Simulation summary

Compound, Symmetry, Case, Functional, Remark, Result
β-Si3N4, -, "N-site Sb, charge state -3, total spin 1/2, N site with CN = 3 (avg. N–Si 1.74 Å), point group ≈ C1", r2SCAN on HSE06 geometries, this charge is never the stable one, sum of N atomic spin populations 0.33 electrons; sum of Sb atomic spin populations 0.25 electrons; sum of Si atomic spin populations 0.42 electrons
sinoite (Si2N2O), -, "pair made of a N-on-O antisite defect and an O-site vacancy, +2 charge state, S = 1/2, symmetry close to Cs", r2SCAN on HSE06 geometries, -, sum of N atomic spin populations 0.99 electrons; sum of O atomic spin populations 0.01 electrons; sum of Si atomic spin populations 0.00 electrons
diamond cubic Si, Fd-3m, "N on Si's site next to Pt on Si's site, charge 0, spin 1/2, about C1 symmetry", hybrid DFT (HSE06), this charge is never the stable one, sum of N atomic spin populations 0.02 electrons; sum of Pt atomic spin populations 0.26 electrons; sum of Si atomic spin populations 0.72 electrons